Calculations on trigonal Zr30In5Bi18O in P-31m with r2SCAN yield a shear modulus of 51 GPa and a Young's modulus of 132 GPa. Calculations on monoclinic Zr(TeO3)2 in P2_1 with r2SCAN yield an electronic permittivity by r2SCAN of 3.98. With a fit to the RPA's screening (on r²SCAN's bands), we obtain for Mg22Ti6O27 in P2/m an inverse range of the screening of 1.41 Å⁻¹. With r2SCAN, we obtain for rhombohedral PbCuZn7Co15S32 in R3m a shear modulus of 60 GPa and a Young's modulus of 152 GPa. With HSE06, we obtain for monoclinic SnGeO2F4 in P2_1/c a computed least direct gap of 4.03 eV and a computed band gap with spin-orbit coupling of 4.03 eV. With r2SCAN, we obtain for monoclinic HgAl4 in P2_1/m a shear modulus of 16 GPa and a Young's modulus of 43 GPa. With r2SCAN, we obtain for monoclinic LiNi8Ga3O16 in Pm a volume of 9.6 Å³ per atom. With PBEsol, we obtain for hexagonal Ta9Sn3N4 in P6_3/mcm a net moment of 0.00 μB per atom. Calculations on orthorhombic SmScS3 (121) in Pnma with r2SCAN (remark: 4f levels left out) yield an ionization potential of 6.18 eV. Experimentally, AlSb (ZnS type, F-43m) has a cohesive energy of 3.47 eV per atom (atomization enthalpy at 298 K, thermochemical cycle). Experimentally, AlSb (cubic, F-43m) has a density of 4.26 g/cm³ (298 K). With r2SCAN, we obtain for hexagonal AlSb in P6_3mc a density of 4.19 g/cm³, an energy above competing phases of -267 meV/atom and a cohesive energy of 3.34 eV/atom. With HSE06, we obtain for tetragonal Al2TeS4 in I4/m a computed band gap of 2.58 eV. Calculations on trigonal Fe12CN2 (10-10) in P312 with r2SCAN yield a surface energy of 2.01 J/m².